First-principles data

r2SCAN run on YMg2Au2 [P21/m] finished: heat of formation = -0.64 eV atom⁻¹